First-principles data

[r2SCAN+rVV10 with HSE06 band edges] F-43m SiGe(110) on P63/mmc MoS2(0001): VBM of SiGe relative to MoS2 = 0.42 eV, CBM of SiGe relative to MoS2 = -0.02 eV
[r2SCAN+rVV10 with HSE06 band edges] Pnnm CaBr2(010) on I4/mmm Ca4As2O(001): VBM of CaBr2 relative to Ca4As2O = -3.15 eV, CBM of CaBr2 relative to Ca4As2O = 0.87 eV